r2SCAN run on Sc3BiC (R-3m) finished: density of states within about 0.4 eV of the Fermi level = 0.654 states/eV per atom
r2SCAN run on MoAl5 (P6322, hexagonal) finished: density of states within about 0.4 eV of the Fermi level = 0.192 states/eV per atom
SG4 run on ZrIrGa2 (Cmcm, orthorhombic), neutral interstitial B atom (B_i), 32-atom supercell finished: density of states within about 0.4 eV of the Fermi level = 0.403 states/eV per atom
HSE06+D3(BJ) run on TaMoS3Se (Cm, monoclinic), substitutional Cl on the S site (ClS) (site 1 of 3), 1 in every 18 substituted finished: density of states within about 0.4 eV of the Fermi level = 0.331 states/eV per atom
r2SCAN run on Au3Cu13 (Amm2, orthorhombic), neutral Au vacancy (VAu) (next to 1 Au and 11 Cu), 32-atom supercell finished: density of states within about 0.4 eV of the Fermi level = 0.296 states/eV per atom
r2SCAN+SOC run on SrPtGa6 (P4/mmm), neutral Ga-on-Pt antisite, 32-atom cell (remark: doubtful) finished: density of states within about 0.4 eV of the Fermi level = 0.243 states/eV per atom
r2SCAN run on Hf3Ru2Ga (P4/mmm, tetragonal) finished: density of states within about 0.4 eV of the Fermi level = 0.583 states/eV per atom, shear modulus (Hill average) = 60.16 GPa, Young's modulus (Hill average) = 161.4 GPa, elastic constant C11 = 267.3 GPa, elastic constant C12 = 119.1 GPa, elastic constant C13 = 142.2 GPa
HSE06 run on Sc2MoGa5 (I4mm), neutral Mo-on-Ga antisite (10-fold site), 32-atom cell finished: density of states within about 0.4 eV of the Fermi level = 0.286 states/eV per atom
SCAN+rVV10 run on Zr6C3O2 (C2/m) finished: density of states within about 0.4 eV of the Fermi level = 0.288 states/eV per atom
mBEEF run on TiTe (P4/nmm, tetragonal) finished: density of states within about 0.4 eV of the Fermi level = 0.693 states/eV per atom
HSE03 run on TaSi4C5 (P3m1, trigonal), substitutional Bi on the Ta site (BiTa), 1 in every 4 substituted finished: density of states within about 0.4 eV of the Fermi level = 0.135 states/eV per atom
HSE06 run on Ti3VN4 (Cmmm, orthorhombic) finished: density of states within about 0.4 eV of the Fermi level = 0.360 states/eV per atom
LAK run on Mg6Si3Ge (Amm2, orthorhombic) finished: density of states within about 0.4 eV of the Fermi level = 0.253 states/eV per atom
r2SCAN run on Ti5Ta3N4 (P4mm, tetragonal), substitutional O on the N site (ON) (site 4 of 4), 1 in every 16 substituted finished: density of states within about 0.4 eV of the Fermi level = 0.643 states/eV per atom
r2SCAN+rVV10 run on LaPt4Zn (F-43m, cubic), substitutional Ag on the Pt site (AgPt), 1 in every 16 substituted finished: density of states within about 0.4 eV of the Fermi level = 0.362 states/eV per atom
PBEsol run on Co3PdNi4 (Pmm2, orthorhombic), substitutional Cu on the Pd site (CuPd), 1 in every 4 substituted finished: density of states within about 0.4 eV of the Fermi level = 1.187 states/eV per atom, spin polarisation near the Fermi level = -65.04 %, net spin moment of the cell = 31.36 μB, largest spin moment on one atom = 1.786 μB
LDA run on Al4N3P (P3m1), Ge substituting for P, 1 in 4 finished: density of states within about 0.4 eV of the Fermi level = 0.151 states/eV per atom
r2SCAN run on TiAl3Cu (Cm, monoclinic) finished: density of states within about 0.4 eV of the Fermi level = 0.581 states/eV per atom
HSE06 run on hcp Ag, Mo at a substitutional site (MoAg), 1 in every 36 substituted finished: density of states within about 0.4 eV of the Fermi level = 0.249 states/eV per atom, spin polarisation near the Fermi level = 3.63 %, net spin moment of the cell = 3.814 μB, largest spin moment on one atom = 3.397 μB
LDA run on anti-CdI2-type Ti2O, substitutional N on the O site (NO), 25% N doping (remark: doubtful: the average over energy may be far from the value at the Fermi level itself, and can even change the other way) finished: density of states within about 0.4 eV of the Fermi level = 0.546 states/eV per atom
PBEsol run on Hf6MnSn2 (P-62m), Bi substituting for Sn, 1 in 6 finished: density of states within about 0.4 eV of the Fermi level = 0.888 states/eV per atom
optB88-vdW run on Pd finished: density of states within about 0.4 eV of the Fermi level = 1.868 states/eV per atom
PBEsol run on C54 TiSi2, substitutional Mg on the Ti site (MgTi), 25% Mg doping (remark: doubtful: the average over energy may be far from the value at the Fermi level itself, and can even change the other way) finished: density of states within about 0.4 eV of the Fermi level = 0.366 states/eV per atom
r2SCAN run on Ti3Co5 (Cmmm, orthorhombic), substitutional Hf on the Ti site (HfTi) (8-fold site), 1 in every 12 substituted finished: density of states within about 0.4 eV of the Fermi level = 0.593 states/eV per atom, spin polarisation near the Fermi level = 1.14 %, net spin moment of the cell = 7.691 μB, largest spin moment on one atom = 1.248 μB
HISS run on Zr3PAs (Cmcm, orthorhombic) finished: density of states within about 0.4 eV of the Fermi level = 0.357 states/eV per atom
r2SCAN run on TiMo2NbS8 (Imm2, orthorhombic), neutral interstitial O atom (O_i), 24-atom supercell finished: density of states within about 0.4 eV of the Fermi level = 0.161 states/eV per atom, spin polarisation near the Fermi level = -6.68 %, net spin moment of the cell = 1.905 μB, largest spin moment on one atom = 0.407 μB
WC run on Ta3NbRu4 (P4/mmm, tetragonal), substitutional Pt on the Ru site (PtRu) (site 4 of 4), 12.5% Pt doping finished: density of states within about 0.4 eV of the Fermi level = 0.854 states/eV per atom
r2SCAN+SOC run on Ti4Co7Ge6 (Im-3m, cubic) finished: density of states within about 0.4 eV of the Fermi level = 0.741 states/eV per atom
r2SCAN run on PtAuGa2 (P-3m1, trigonal), substitutional Si on the Ga site (SiGa), 5.56% Si doping finished: density of states within about 0.4 eV of the Fermi level = 0.344 states/eV per atom
HSE12 run on Ba4Ag2Ga (R-3m), neutral Ba vacancy (5-fold site), 28-atom cell finished: density of states within about 0.4 eV of the Fermi level = 0.643 states/eV per atom
r2SCAN run on Zr4NiCu (I422) finished: density of states within about 0.4 eV of the Fermi level = 1.099 states/eV per atom
MS0 run on MgAuO2 (Cmmm) finished: density of states within about 0.4 eV of the Fermi level = 0.238 states/eV per atom